First-principles data

We ran r2SCAN+U on Cs₂NpCl₄F₂ (#139) and found that its site moments (Np) is 2.51 μB.

We ran r2SCAN on Ni₂PtSi (#140) and found that its interband ε2 (0.5 eV) is 59, its interband ε2 (0.75 eV) is 42, its interband ε2 (1 eV) is 46, its interband ε2 (1.25 eV) is 44, its interband ε2 (1.5 eV) is 36 and its interband ε2 (2 eV) is 30.

When Fr₂TlFeO₄ (#82) is calculated with r2SCAN+U, the mean Bader basin volume (Fr) is 35.7 Å³, the mean Bader basin volume (Tl) is 19.9 Å³, the mean Bader basin volume (Fe) is 9.9 Å³ and the mean Bader basin volume (O) is 17.0 Å³.

We ran r2SCAN+rVV10 on La₆SnGe₂Te₃ (#12) and found that its mean Bader basin volume (La) is 24.6 Å³, its mean Bader basin volume (Sn) is 43.5 Å³, its mean Bader basin volume (Ge) is 38.6 Å³ and its mean Bader basin volume (Te) is 44.0 Å³.

We ran r2SCAN+rVV10 on SrSnSe₂ (#123) and found that its shear modulus is 27.6 GPa, its Young's modulus is 70.2 GPa, its Poisson ratio is 0.27, its density is 5.27 g/cm³, its hydrostatic bulk modulus is 50.9 GPa and its universal anisotropy index is 2.1.

We ran r2SCAN on Ta₈NbMo₂ (#12) and found that its plasma frequency is 5.47 eV, its rms Fermi velocity is 4.53 ×10⁵ m/s, its resistivity times mean free path is 8.17 ×10⁻¹⁶ Ω m², its lowest plasma frequency is 5.08 eV, its highest plasma frequency is 5.87 eV and its resistivity times mean free path along best axis is 7.33 ×10⁻¹⁶ Ω m².

We ran r2SCAN+rVV10 on Cs₂LiZrBr₆ (#166) and found that its formation energy is -1.83 eV per atom.

We ran r2SCAN+rVV10 on C₁₂H₂₈N₆NiS₂ (#2) and found that its bulk modulus is 12 GPa.